Simulation summary

According to PBEsol, F GB diffusion, Σ13 (431)[-111] symmetric tilt boundary in bcc Mo (remark: the same calculation in r2SCAN missed its lab check) has an interstitial F migration energy along [-111] of 0.65 eV and an interstitial F migration energy along [2-57] of 1.81 eV.